{"compound": "trigonal BaSrIn2Ge2", "space_group": "P-3m1", "method": "r²SCAN", "bare conduction-electron plasma energy Ep [eV]": 3.33, "lowest plasmon energy ħω_pl [eV]": 11.14, "fraction of incident sunlight absorbed by an opaque specimen [%]": 57, "light transmittance τv of a 10 nm layer [%]": 30, "energy width ΔE of the hyperbolic window [eV]": 0.00, "absorptive part ε2 of the interband dielectric function averaged from 800 to 2500 nm": 7.3}
{"compound": "Sc3IrCu", "space_group": "Cmcm", "method": "r²SCAN", "λ_dip (reflectance) [nm]": 410, "reflectance at the dip minimum [%]": 33}
{"compound": "monoclinic Rb3CeP2S8", "space_group": "P21", "method": "r²SCAN+rVV10", "V/N [Å³/atom]": 26.8}
{"compound": "Cs5PtO2Se", "space_group": "P4/mmm", "method": "r²SCAN+rVV10", "principal EFG component Vzz at the O site [×10²¹ V/m²]": -8.40, "quadrupole asymmetry parameter for oxygen": 0.09, "O quadrupolar coupling constant CQ (absolute value) [MHz]": 5.20, "position of the highest-frequency peak in the oxygen NQR spectrum [MHz]": 1.56, "principal EFG component Vzz at the Se site [×10²¹ V/m²]": -0.72, "quadrupole asymmetry parameter for selenium": 0.24}
{"compound": "Pd2GaBi", "space_group": "Pmmn", "method": "r²SCAN", "imaginary part of the interband dielectric function at 0.5 eV": 54, "imaginary part of the interband dielectric function at 0.75 eV": 39, "imaginary part of the interband dielectric function at 1 eV": 36, "imaginary part of the interband dielectric function at 1.25 eV": 30, "imaginary part of the interband dielectric function at 1.5 eV": 28, "imaginary part of the interband dielectric function at 2 eV": 17}
{"compound": "Ba2BiSb2", "space_group": "Immm", "method": "r²SCAN+rVV10", "average Bader volume per Ba atom [Å3]": 29.6, "average Bader volume per Bi atom [Å3]": 40.4, "average Bader volume per Sb atom [Å3]": 41.6}
{"compound": "orthorhombic ZrIrSi", "space_group": "Pnma", "method": "r²SCAN", "Zr 4d contribution to N(EF) in states per eV per Zr atom": 0.87, "Ir 5d contribution to N(EF) in states per eV per Ir atom": 0.49, "Si 3p contribution to N(EF) in states per eV per Si atom": 0.20}
{"compound": "monoclinic Li2PbThSe4", "space_group": "P2/m", "method": "HSE", "calculated band gap Eg [eV]": 1.74}